DFT results

MgNi2Ga [Fm-3m] | LDA | density of states within about 0.2 eV of the Fermi level 0.581 states/eV per atom | mean Fermi velocity 5.599 10⁵ m/s
(001) alpha-zirconium monosilicide surface, 10.6 Å film | r²SCAN+rVV10 | density of states within about 0.2 eV of the Fermi level 0.640 states/eV per atom
LaOs2Si2 [I4/mmm] | GGA-PBEsol | density of states within about 0.2 eV of the Fermi level 0.509 states/eV per atom
NbC (niobium carbide) [F-43m], (110) face, 6.8 Å film | rev-vdW-DF2 | density of states within about 0.2 eV of the Fermi level 0.330 states/eV per atom
(001) ordered Ta0.6Nb0.4 surface [C2/m], 15.4 Å film | GGA-PBE | density of states within about 0.2 eV of the Fermi level 1.141 states/eV per atom
AlCu [P-6m2] | GGA-PBEsol | density of states within about 0.2 eV of the Fermi level 0.232 states/eV per atom | mean Fermi velocity 8.574 10⁵ m/s
CoSi (cobalt monosilicide), (110)-oriented film, about 10 Å thick | WC | density of states within about 0.2 eV of the Fermi level 0.630 states/eV per atom | spin polarisation near the Fermi level -0.84 % | largest spin moment on one atom 0.589 μB
TiSnSe4 [C2/m], sheet, 2 layers | GGA-PBEsol | density of states within about 0.2 eV of the Fermi level 0.226 states/eV per atom
ZrN (zirconium nitride) [P63/mmc], (10-10) face, 11.0 Å film | rVV10 | density of states within about 0.2 eV of the Fermi level 0.402 states/eV per atom
Ge3C [P-6m2], (11-20) surface, 3.6 Å film | GGA-PBEsol | density of states within about 0.2 eV of the Fermi level 0.296 states/eV per atom
(001) rock salt indium nitride surface, 16.3 Å film | WC | density of states within about 0.2 eV of the Fermi level 0.054 states/eV per atom
VOBr (vanadium(III) oxybromide) [Pmmn], two-dimensional crystal, 1 layer | LDA | density of states within about 0.2 eV of the Fermi level 0.833 states/eV per atom | spin polarisation near the Fermi level 100 % | largest spin moment on one atom 2.113 μB
ZrTi2N3 [Immm], (001) surface, 4.6 Å film | GGA-PBEsol | density of states within about 0.2 eV of the Fermi level 0.541 states/eV per atom
ZrSeTe [P3m1] | PBE+D3(BJ) | density of states within about 0.2 eV of the Fermi level 0.256 states/eV per atom | mean Fermi velocity 4.225 10⁵ m/s
(001) rock salt hafnium nitride surface, 4.5 Å film | RPBE | density of states within about 0.2 eV of the Fermi level 0.430 states/eV per atom
Au3CuSn4 [C2/m] | GGA-PBE | density of states within about 0.2 eV of the Fermi level 0.350 states/eV per atom